Simulation summary

tetragonal La3YO4Br2I2 in I4mm by r²SCAN+D3(BJ) => cell volume per atom 23.5 A^3/atom